Q: What does PBEsol give for lead on the indium site (14-fold site) in ordered Zr0.5Ti0.5PdCuIn (space group P-4m2, no. 115) (1 in every 8 substituted)?
A: The density of electronic states g(E) within roughly 0.4 eV on either side of the Fermi level is 0.416 states/eV per atom.

Q: What does SevenNet-0 (machine-learned potential) give for MgFeIr2(110) (space group Fm-3m, no. 225) (d_slab = 6.4 Å)?
A: The surface energy γ is 1.68 J/m².

Task: estimate the r2SCAN+SOC result for tantalum on the antimony site in permingeatite (Cu3SbSe4) (1 in every 4 substituted).
Answer: density of electronic states g(E) within roughly 0.4 eV on either side of the Fermi level 0.311 states/eV per atom

Task: estimate the PBEsol result for TiNb5 (space group Cmmm, no. 65) (remark: without LO-TO splitting).
Answer: highest Γ-point phonon frequency 222 cm-1

Q: What does HSE06 give for KTaN2(110) (space group I-42d, no. 122) (d_slab = 6.1 Å)?
A: The surface energy γ is 1.78 J/m².

Task: estimate the PET-OMAD-S (machine-learned potential) result for silver on the palladium site (site 2 of 3) in Ba2Pd4As3Bi (space group C222, no. 21) (1 in every 12 substituted).
Answer: substitution energy E_sub 0.63 eV

Task: estimate the HSE06 result for L10 NbIr(101) (d_slab = 4.6 Å).
Answer: calculated E_gap 0.00 eV
In the lab, bulk NbIr (phase not stated) shows a band gap of 0 eV (a metal, no gap).

Q: What does r2SCAN give for HgSb2 (space group P-3m1, no. 164)?
A: The density of electronic states g(E) within roughly 0.4 eV on either side of the Fermi level is 0.322 states/eV per atom.

Task: estimate the r2SCAN result for the (110) surface of Mg4Pd5Au (space group P4/mmm) (9.1 Å film).
Answer: vacuum work function 4.20 eV

Q: What does PBEsol give for Mg3VRh4(10-10) (space group R-3m, no. 166) (d_slab = 6.2 Å)?
A: The surface energy γ is 2.08 J/m².

Task: estimate the PBEsol result for a (10-11) film of Pt2PdIn4 (about 7 Å thick (on the ordered crystal's own axes), with Al for the outermost In).
Answer: vacuum work function 4.50 eV

Task: estimate the r2SCAN result for a neutral yttrium vacancy (next to 1 Ga and 7 Zn) in Y4Zn3Ga (space group R-3m, no. 166) (32-atom host supercell).
Answer: density of electronic states g(E) within roughly 0.4 eV on either side of the Fermi level 0.735 states/eV per atom

Task: estimate the PBEsol result for lutetium on the ruthenium site in orthorhombic ruthenium diboride (1 in every 8 substituted).
Answer: density of electronic states g(E) within roughly 0.4 eV on either side of the Fermi level 0.282 states/eV per atom

Q: What does LDA give for Y2SiSe(11-20) (space group R-3m, no. 166) (d_slab = 10.1 Å)?
A: The density of electronic states g(E) within roughly 0.2 eV on either side of the Fermi level is 0.607 states/eV per atom.

Q: What does PET-MAD-S 1.6 (machine-learned potential) give for phosphorus on the nitrogen site (4-fold site) in SrHf2N3 (space group C2/m, no. 12) (1 in every 15 substituted)?
A: The substitution energy E_sub is 2.64 eV.

Task: estimate the HSE06 result for a neutral ruthenium vacancy (14-fold site) in Ru5Si3 (space group P63/mcm, no. 193) (32-atom host supercell).
Answer: density of electronic states g(E) within roughly 0.4 eV on either side of the Fermi level 0.405 states/eV per atom